Simulation summary

[r2SCAN with HSE06 band edges] BaSiN2 [#64], point defect Ce_Ba: transition level below conduction band (0/-1) = 0.35 eV
[r2SCAN meta-GGA] In3Sr5 [#140]: permittivity at 633 nm (ε1) = -4.9, permittivity at 633 nm (ε2) = 17